[DFT (r2SCAN)] Cu2ZnHfSe4 (#121): density = 6.218 g/cm³, mean distance to the nearest neighbour = 2.443 Å, lattice constant a = 5.718 Å, lattice constant c = 11.22 Å, mean distance from the Hf site to its 4 nearest neighbours = 2.533 Å
[DFT (r2SCAN)] B2 ruthenium aluminide (#221), biaxially strained by -0.75% in the (110) plane: density = 8.099 g/cm³, mean distance to the nearest neighbour = 2.563 Å, shortest distance from Ru to its first shell of neighbours = 2.563 Å, longest distance from Ru to its first shell of neighbours = 2.585 Å, strain normal to the (110) plane = 0.536 %; vs experimental value: unstrained RuAl (CsCl type (B2), Pm-3m): density 7.87 g/cm³ (theoretical density)
[DFT (r2SCAN)] ScCoNiB2 (#119): density = 6.094 g/cm³, mean distance to the nearest neighbour = 2.126 Å, lattice constant a = 3.432 Å, lattice constant c = 8.521 Å, mean distance from the Sc site to its 16 nearest neighbours = 2.674 Å
[DFT (r2SCAN)] ZrTiSi (#46): density = 5.288 g/cm³, mean distance to the nearest neighbour = 2.665 Å, lattice constant a = 5.121 Å, lattice constant b = 6.413 Å, lattice constant c = 6.394 Å, mean distance from the Ti site to its 4 nearest neighbours = 2.720 Å
[DFT-PBEsol] SrSc2ZrO6 (#164): density = 4.514 g/cm³, mean distance to the nearest neighbour = 2.066 Å, lattice constant a = 3.583 Å, lattice constant c = 12.07 Å, mean distance from the Zr site to its 8 nearest neighbours = 2.226 Å
[DFT (r2SCAN)] CoPtGe (#216): density = 12.29 g/cm³, mean distance to the nearest neighbour = 2.429 Å, lattice constant a = 5.610 Å, mean distance from the Co site to its 4 nearest neighbours = 2.429 Å
[DFT (r2SCAN)] Sc3GaO6 (R-3): density = 4.393 g/cm³, mean distance to the nearest neighbour = 2.003 Å, lattice constant a = 8.773 Å, lattice constant c = 10.23 Å, mean distance from Ga to its 6 nearest neighbours = 1.984 Å
[DFT (r2SCAN)] ordered Ba0.5Sr0.5ClBr (#99): density = 3.776 g/cm³, mean distance to the nearest neighbour = 3.147 Å, mean distance from Sr to its 8 nearest neighbours = 3.152 Å, mean distance from Ba to its 8 nearest neighbours = 3.236 Å
[DFT (r2SCAN)] Cs2SbOF5 (#107): density = 4.216 g/cm³, mean distance to the nearest neighbour = 2.205 Å, lattice constant a = 6.330 Å, mean distance from the Sb site to its 6 nearest neighbours = 1.932 Å
[DFT (r2SCAN)] La2SeSHF (#187), 2:2 superlattice: density = 5.729 g/cm³, mean distance to the nearest neighbour = 2.629 Å, lattice constant a = 4.155 Å, lattice constant c = 15.85 Å, mean distance from Se to its 12 nearest neighbours = 3.156 Å, mean distance from S to its 12 nearest neighbours = 3.068 Å
[DFT (r2SCAN)] ordered Zr2As0.5P0.5 (#74): density = 6.783 g/cm³, mean distance to the nearest neighbour = 2.755 Å, lattice constant a = 5.492 Å, lattice constant b = 5.494 Å, lattice constant c = 15.28 Å, mean distance from As to its 9 nearest neighbours = 2.838 Å
[r²SCAN+D3(BJ)] NbTe2H (#160): density = 7.122 g/cm³, mean distance to the nearest neighbour = 2.449 Å, lattice constant a = 3.583 Å, lattice constant c = 21.96 Å, mean distance from the Te site to its 6 nearest neighbours = 2.832 Å
[DFT (r2SCAN)] CdCu2SnTe3Se (Cm): density = 5.919 g/cm³, mean distance to the nearest neighbour = 2.545 Å, lattice constant a = 8.697 Å, lattice constant b = 8.711 Å, lattice constant c = 7.444 Å, β of the conventional cell = 125.3 °
[hybrid DFT (HSE06)] Ag2Ga2GeO6 (C2/m): density = 6.221 g/cm³, mean distance to the nearest neighbour = 1.951 Å, lattice constant a = 5.088 Å, lattice constant b = 8.825 Å, lattice constant c = 6.371 Å, β of the conventional cell = 102.1 °
[hybrid DFT (HSE06)] BaSb2As2O11 (#166): density = 4.741 g/cm³, mean distance to the nearest neighbour = 1.812 Å, lattice constant a = 5.408 Å, lattice constant c = 29.32 Å, mean distance from the Sb site to its 6 nearest neighbours = 1.945 Å
[DFT (r2SCAN)] L12 NbRu3 (#221), +1% [001] uniaxial strain: density = 11.30 g/cm³, mean distance to the nearest neighbour = 2.728 Å, shortest distance from Ru to its first shell of neighbours = 2.728 Å, longest distance from Ru to its first shell of neighbours = 2.746 Å, mean transverse strain = -0.358 %
[hybrid DFT (HSE06)] Be2HgZnS4 (P3m1): density = 4.678 g/cm³, mean distance to the nearest neighbour = 2.203 Å, lattice constant a = 3.678 Å, lattice constant c = 12.49 Å, mean distance from the S site to its 4 nearest neighbours = 2.295 Å
[DFT (r2SCAN)] Ca2AuIn3 (Cm): density = 6.744 g/cm³, mean distance to the nearest neighbour = 2.950 Å, lattice constant a = 11.20 Å, lattice constant b = 4.791 Å, lattice constant c = 7.534 Å, β of the conventional cell = 130.8 °
[DFT (r2SCAN)] Cs6B2S5O (Pm): density = 2.431 g/cm³, mean distance to the nearest neighbour = 2.420 Å, lattice constant a = 12.08 Å, lattice constant b = 5.002 Å, lattice constant c = 12.67 Å, β of the conventional cell = 117.3 °
[DFT (r2SCAN)] Hf2ZrMoC4 (Pmmm): density = 10.25 g/cm³, mean distance to the nearest neighbour = 2.264 Å, lattice constant a = 3.231 Å, lattice constant b = 4.580 Å, lattice constant c = 6.484 Å, mean distance from the Hf site to its 6 nearest neighbours = 2.289 Å
[DFT (r2SCAN)] Ga2NP (#26): density = 4.964 g/cm³, mean distance to the nearest neighbour = 2.074 Å, lattice constant a = 3.515 Å, lattice constant b = 6.091 Å, lattice constant c = 5.763 Å, mean distance from the Ga site to its 2 nearest neighbours = 2.010 Å
[DFT-PBEsol] TaWTiRu (F-43m): density = 13.96 g/cm³, mean distance to the nearest neighbour = 2.707 Å, lattice constant a = 6.253 Å, mean distance from the Ti site to its 8 nearest neighbours = 2.707 Å
[DFT (r2SCAN)] CaRhO6I (#149): density = 5.231 g/cm³, mean distance to the nearest neighbour = 1.973 Å, lattice constant a = 5.178 Å, lattice constant c = 5.003 Å, mean distance from the Ca site to its 6 nearest neighbours = 2.370 Å
[hybrid DFT (HSE06)] CsTl2TaO4 (#8): density = 6.689 g/cm³, mean distance to the nearest neighbour = 2.147 Å, lattice constant a = 10.86 Å, lattice constant b = 6.571 Å, lattice constant c = 6.377 Å, β of the conventional cell = 120.9 °